At the GGA-PBEsol level, SrAg2InGa (Imm2) shows a formation energy of -0.3 eV per atom.
At the SevenNet-l3i5 (machine-learned potential) level, YMn4Si2 (Cmmm) shows a formation energy of -0.5 eV per atom.
At the r²SCAN+D3(BJ) level, Pt5PdTe4S8 (P1) shows a formation energy of -0.4 eV per atom.
According to MACE-MPA-0 (machine-learned potential), FeAl6 (Cmcm) has a formation energy of -0.2 eV per atom.